Calculated properties

Crystal	Case	Functional	Remark	Energy change of the surface reaction, each species adsorbed on its own [eV]
reaction Ir(C2H4)2(Cp)* → Ir(C2H4)(Cp)* + C2H4* on Ir(100)	-	rev-vdW-DF2	this method puts whole depositions too far uphill; an adsorbate's ring lies on the surface, and has nearly left its metal	-3.67
forward step from cyclo[CH2CH2CH2CH2CH2CH2CH2CH]* to cyclo[CH2CH2CH2CH2CH2CH2CHCH]* + H* on the Al/Cu-terminated (101) surface of θ-CuAl2	-	rev-vdW-DF2	not checked against measurements	0.51
dissociation of adsorbed HCOOH into adsorbed COOH and H on I-precovered Mo(110) (5.3 I atoms per nm²)	periodic surface cell of 1.12 square nanometres	rev-vdW-DF2	not checked against measurements	-0.56